Simulation summary

Calculations on RbCsCaH4 (I4mm, No. 107) with GGA-PBEsol yield a θ_D from elastic constants of 242.1 K.
With HSE, we obtain for YCo2Ag (P4/mmm, No. 123) a density of states within about 0.2 eV of the Fermi energy of 0.398 states/eV per atom, a spin polarization ratio near the Fermi energy of -47.58 % and a highest spin moment of any atom of 1.610 μB.
With r2SCAN+D3(BJ), we obtain for TaNbTiSnS8 (P-1, No. 2) a ρ of 4.640 g/cm^3, an average nearest-neighbor distance of 2.462 Å, a length of lattice vector a of 6.754 Å, a lattice constant b of 6.768 Å, a c-axis length of 7.031 Å and a Nb–neighbour distance averaged over the 6 closest atoms of 2.479 Å.
Calculations on NiCuGa (Amm2, No. 38) with GGA-PBEsol yield a θ_D from elastic constants of 379.3 K.
With r²SCAN, we obtain for Y3SbS2 (Immm, No. 71) a heat of formation of -1.94 eV/atom.
Calculations on SnZrCl6 (R-3, No. 148) with GGA-PBEsol yield an atomic volume of 27.3 Å3/atom.
With r²SCAN, we obtain for Na3AgBr3I (Cm, No. 8) a heat of formation of -1.41 eV/atom.
With r²SCAN, we obtain for AlInP2 (Cm, No. 8) a B_0 of 79 GPa.
With MS2, we obtain for WNi3 (I4/mmm) (at 5 GPa) a density of states within about 0.2 eV of the Fermi energy of 0.663 states/eV per atom and an average Fermi velocity of 3.132 10⁵ m/s.
Calculations on LuZrTi2P2 (I4mm, No. 107) (+1.5% biaxial strain in (001), no Poisson relaxation) with MACE-MPA-0 (machine-learned potential) yield a min. optical phonon freq. at Γ (imag. as negative) of 107.8 cm⁻¹.
With PET-OMat-S (machine-learned potential), we obtain for RhNiSb (P4/nmm) a C44 of 28.09 GPa, a polycrystalline Poisson's ratio ν (Hill average) of 0.394, a v_L (polycrystal) of 4.565 km s⁻¹, a polycrystalline transverse sound velocity of 1.907 km s⁻¹ and a θ_D from elastic constants of 257.2 K.
With HSE, we obtain for Ga3Al3P2Sb4 (P3m1, No. 156) (uniaxial [11-20] strain of -1.5%) (remark: doubtful: the k-mesh, or the interpolation on it, may be too coarse) an E(ε) − E(0) of 2.196 meV/atom and a σ_uniaxial (tensile > 0) of -1.722 GPa.
Calculations on HgPb2I4 (C2/m, No. 12) with rSCAN (remark: doubtful: it includes the strain energy of another functional's geometry) yield a heat of formation of -0.74 eV/atom.
With SevenNet-l3i5 (machine-learned potential), we obtain for Sr2CN2F2 (P-3m1, No. 164) (uniaxial [1-100] strain of +1%) an atomic volume of 17.5 Å3/atom.
Calculations on Rb2NaRhF6 (Fm-3m, No. 225) with rev-vdW-DF2 yield a calculated direct gap E_g,dir of 1.928 eV.
With GGA-PBEsol, we obtain for AlGeTe2 (R-3m, No. 166) a heat of formation of -0.16 eV/atom.